SnGeO4 in P2/c (-2% biaxial strain in the (001) plane) was studied in SCAN, where its electron effective mass m* equals 0.20 m₀.

Bi₂Te₃ (bismuth(III) telluride) in R-3m (-1% biaxial strain in the (0001) plane) was studied in r²SCAN+rVV10, where its energy relative to the unstrained structure equals 1.554 meV per atom and its mean biaxial stress (tension positive) equals -0.703 GPa.

YBiV₂O₈ in I-4 was studied in PBE, where its frequency of the lowest Γ-point optical mode (negative values denote imaginary frequencies) equals 79.96 cm⁻¹.

Within PBE+D3, Ca (calcium metal) in I4/mmm is found to have a density of electronic states g(E) within roughly 0.2 eV on either side of the Fermi level of 1.418 states/eV per atom and an avg. Fermi velocity v_F of 3.163 10⁵ m/s.